* In4GeS3 (Pmmn): r2SCAN electronic DOS in a window of about ±0.4 eV centered on the Fermi energy 0.234 states/eV per atom
* Ir3Ru (Fmmm, #69): N12 electronic DOS in a window of about ±0.4 eV centered on the Fermi energy 0.984 states/eV per atom